Crystal  Symmetry  Case  Theory  Result
Mn2 Ni1 Rh9  P4/mmm  -  N12  density of states within about 0.4 eV of the Fermi level 1.418 states/eV per atom; spin polarisation near the Fermi level 28.03 %; largest spin moment on one atom 2.771 μB
Cu3SbSe4  I-42m  Mo substituting for Cu (site 1 of 2), 6.67% Mo  OFR2  density of states within about 0.4 eV of the Fermi level 0.412 states/eV per atom
MnAl5  P21/m  -  r2SCAN+rVV10  density of states within about 0.4 eV of the Fermi level 0.501 states/eV per atom
Ag1 Ca2 In5  I4/mmm  -  HSE06  density of states within about 0.4 eV of the Fermi level 0.401 states/eV per atom
Ba1 Cu1 N1  P42/mmc  Lu_Ba center, 1 out of 8  PBEsol  density of states within about 0.4 eV of the Fermi level 0.221 states/eV per atom
Al12 Rh1 Ru1  Amm2  -  r2SCAN+SOC  density of states within about 0.4 eV of the Fermi level 0.290 states/eV per atom
Co1 Ru1 Sc2  P4/mmm  Pd_Co center, 1 out of 8  r2SCAN+rVV10  density of states within about 0.4 eV of the Fermi level 0.526 states/eV per atom
Co3 Sc2 Zr1  P4/mmm  -  HSEsol  density of states within about 0.4 eV of the Fermi level 0.367 states/eV per atom; spin polarisation near the Fermi level 18.66 %; largest spin moment on one atom 1.496 μB